Calculated properties

We ran SCAN on CaCu2Te2 [P-3m1] and found that its calculated band-gap energy is 1.3 eV.
When Nb2MoAu2 [I4/mmm] is calculated with r2SCAN, the calculated density is 13.09 g/cm3, the mean NN distance is 2.809 Å, the unit-cell edge length a is 3.345 Å, the lattice constant c is 15.32 Å and the mean distance between the molybdenum site and the 14 closest atoms is 2.990 Å.
We ran PBEsol on Fe5PtNi2 [I4/mmm] and found that its net magnetization is 1.8 Bohr magnetons per atom.
We ran PBEsol on WCo4Ti5 [P4/mmm] (remark: doubtful: two programs disagree under PBEsol) and found that its n(589 nm) is 3.846, its optical extinction coefficient at a wavelength of 589 nm is 3.464 and its optical extinction coefficient at a wavelength of 193 nm is 2.426.
We ran r2SCAN on LaCuGa3 [I4mm] (uniaxial strain ∥ [110]: +2%) and found that its average Poisson strain is -0.479 %.
When CaAl2 [R-3m] is calculated with MACE-MPA-0 (machine-learned potential) (remark: doubtful: it relaxed to a cell whose proportions differ from the given one's by over 8%), the elastic constant C11 is 29.68 GPa, the elastic constant C12 is 25.84 GPa, the elastic constant C13 is 33.97 GPa, the elastic constant C33 is 82.26 GPa and the elastic constant C44 is 36.99 GPa.
We ran r2SCAN on BaSrY2O5 [P-1] and found that its unit-cell edge length a is 6.471 Å, its b-axis length is 6.523 Å, its lattice constant c is 8.190 Å, its calculated density is 5.335 g/cm3, its mean NN distance is 2.321 Å and its distance from yttrium to the closest atom in its first coordination shell is 2.211 Å.
We ran PET-OMat-S (machine-learned potential) on copper niobium selenide [I-42m] and found that its elastic constant C44 is 18.11 GPa, its Poisson's ratio (Voigt–Reuss–Hill average) is 0.394, its aggregate compressional wave velocity VP is 3.878 km/s, its polycrystalline shear wave velocity is 1.619 km/s and its elastic Debye temperature θD is 193.9 K.
When Ba3HfZr2P6 [C2/m] is calculated with SevenNet-0 (machine-learned potential), the incompressibility is 70 GPa.
We ran LDA on C30H12O4 [P-1] and found that its directionally averaged hole effective mass (harmonic mean) is 2.488 mₑ.
We ran LDA on Mo2SnS3Se3 [P3m1] and found that its average DOS within approximately ±0.2 eV of the Fermi level is 0.316 states/eV per atom.
We ran rVV10 on CrFeH [Pmma] and found that its volume per atom is 8 Å³/atom.
When nickel tantalate [P-42_1m] is calculated with PBE0 (remark: doubtful: it includes the strain energy of another functional's geometry), the relative energy E_rel (reference: P42/mnm ordering) is 21.37 meV per atom.
When Al2GaN2As [I4mm] is calculated with PBEsol, the average DOS within approximately ±0.2 eV of the Fermi level is 0.189 states/eV per atom.
We ran rMS-RPBEl on CrAu8 [I4/mmm] (remark: doubtful: it includes the strain energy of another functional's geometry) and found that its formation energy is 0.0 eV/atom.
We ran HSE06+D3 on Ga3AlTeSe3 [P3m1] (1 GPa) and found that its volume change is -4.120 %.